1. ReFe3, film with its surfaces parallel to the (0001) planes, ~10 Å slab cut parallel to {0001} of the hexagonal parent structure, with Ir occupying the outermost Fe sites: DFT-PBE (remark: doubtful) calculated bandgap 0.00 eV
2. ZrO2 in P42/nmc: DFT-r2SCAN calculated bandgap 4.58 eV; vs experiment: band gap = 5.8 eV (tetragonal)
3. Sb2BiBrI2 in P21, monoclinic: HSE06@PBE calculated bandgap 0.40 eV
4. CeTe in Fm-3m: DFT-HSE06 calculated bandgap 0.00 eV
5. rock-salt PbTe in Fm-3m: DFT-PBEsol calculated bandgap 0.61 eV; vs experiment: band gap = 0.3 eV (approximate)
6. SnGeSi4 in Imm2, (010) surface, 8.0 Å film, hydrogen-capped: DFT (LDA) calculated bandgap 0.90 eV
7. wurtzite boron nitride: DFT-HSE06 calculated bandgap 6.53 eV; vs experiment: BN (phase not stated): band gap = 6.4 eV (300 K, indirect)
8. GaAl4As5 in I-4, (100) surface, 13.5 Å film: DFT-PBE calculated bandgap 0.60 eV
9. LaSiGeTaO8 in I-4m2, tetragonal: r2SCAN+D3(BJ)-ATM calculated bandgap 3.61 eV
10. CoAuSi2 in Pmn21: DFT-PBE calculated bandgap 0.00 eV
11. TiCoSi in Pnma, (001) surface, 13.8 Å film: rev-vdW-DF2 calculated bandgap 0.00 eV
12. LaBiOSe2 in P4/nmm, tetragonal, (100) face, film 4.1 angstroms in thickness: PBE+D3 calculated bandgap 1.02 eV
13. rhombohedral bismuth(III) selenide: HSE06@PBE calculated bandgap 0.52 eV; vs experiment: band gap = 0.3 eV (298 K)
14. ceria (cerium dioxide): DFT-PBEsol calculated bandgap 1.90 eV; vs experiment: band gap = 3.2 eV (approximate value)
15. AuCu3Sn4 in P-3m1, trigonal, (10-10) face, film 3.7 angstroms in thickness: DFT-PBEsol calculated bandgap 0.00 eV
16. ZrSiC2 in R3m, rhombohedral, (11-20) face, film 9.9 angstroms in thickness: SCAN calculated bandgap 0.99 eV